Calculated properties

r2SCAN+rVV10 run on Ca3SbN in P63/mmc, hexagonal finished: net magnetization = 0.00 μB per atom
r2SCAN run on Y3Pt4Ge6 in P21/m, monoclinic finished: ρ = 9.96 g/cm³, formation energy ΔEcp relative to the most competing phases = 0 meV atom⁻¹, atomisation energy per atom = 5.43 eV per atom, total DOS at the Fermi energy = 0.34 per eV per atom
r2SCAN, at 300 K with vibrations run on MgRh2P in Pnma, orthorhombic finished: r2SCAN volume at room temperature including vibrational effects = 14.45 Å³ per atom
r2SCAN run on Zn2ZrO4 in C2/m, monoclinic finished: ρ = 5.27 g/cm³, formation energy ΔEcp relative to the most competing phases = 76 meV atom⁻¹, atomisation energy per atom = 5.32 eV per atom
r2SCAN run on Ag2ZnGeS4 in Pmn21 finished: static dielectric constant = 9.0
Boltzmann equation in r2SCAN, with Cd's mass set to 200.6 run on BeCdGe2As4 in I-4, tetragonal, temperature: 300, mass of: Cd, mass: 200.6 finished: r2SCAN Boltzmann-transport lattice thermal conductivity κ_lat at room temperature, averaged over x, y and z, with the mass of one element artificially changed = 10.50 W/m-K, r2SCAN Boltzmann-transport lattice thermal conductivity κl along the best-conducting direction at room temperature after mass substitution on one element = 11.54 W/m-K, lattice thermal conductivity along the least conductive direction at room temperature (BTE, r2SCAN, one element's atomic mass modified) = 8.42 W/m-K, ratio of κph along the most conductive direction to that along the least conductive at room temperature with one element assigned a different mass (Boltzmann transport, r²SCAN meta-GGA) = 1.37, isotopically pure average lattice thermal conductivity at room temperature (r2SCAN, BTE, one element's mass changed) = 10.99 W/m-K, average phonon linewidth-to-frequency ratio at room temperature from the r2SCAN Boltzmann transport equation with the mass of one element modified = 0.59 %
Slack's formula on r2SCAN's elastic constants run on zinc blende BeSe in F-43m, cubic finished: κ_lat at room temperature from Slack's equation = 43.9 W/m-K
r2SCAN run on HfZrO in P21/c, monoclinic finished: λ × mean-squared phonon energy = 172 meV², logarithmic moment ω_log of the Eliashberg spectral function at the r2SCAN level = 19.9 meV
r2SCAN+rVV10 run on AgInGeS4(105) surface in I-4, tetragonal finished: γ_surf = 0.60 J m-2
r2SCAN with the coupling to phonons run on Ni2B in I4/mcm, tetragonal finished: Sommerfeld constant from r2SCAN with any spin-orbit coupling correction included = 4.86 mJ/(mol K²)
Meep, on r2SCAN run on Ti2ZnB2 in P-6m2, hexagonal finished: wire grid polarizer contrast ratio at 365 nm = 30.8 dB, wire-grid transmission for the passed polarisation at 365 nm = 65 %
HSE06, on the structure from r2SCAN+D4, of the electrons alone, at long wavelengths run on Hg3P8 in P-3m1, trigonal finished: HSE06 birefringence = 0.531, n (HSE06) = 2.878
HSE06 run on BaHgO2 in R-3m, rhombohedral finished: largest principal value of the lattice thermal conductivity tensor at room temperature (HSE06, phonon BTE) = 9.89 W/m-K
r2SCAN+rVV10 run on Ti4CrBi2 in I4/mcm, tetragonal finished: ρ = 7.90 g/cm³, formation energy ΔEcp relative to the most competing phases = -13 meV atom⁻¹, atomisation energy per atom = 4.31 eV per atom, total DOS at the Fermi energy = 0.25 per eV per atom
G0W0 from r2SCAN run on In3Se4 in R-3m, rhombohedral finished: G0W0 electron lifetime at 2 eV = 4.2 fs, G0W0 electron inelastic scattering length at 2 eV = 1.5 nm, G0W0 electron inelastic scattering length at 5 eV = 1.1 nm, hot-hole lifetime at 2 eV (G0W0) = 17.1 fs, G0W0 hole inelastic mean free path at 2 eV = 6.06 nm
r2SCAN+rVV10 run on LaB2O4Cl in P-1, triclinic finished: net magnetization = 0.00 μB per atom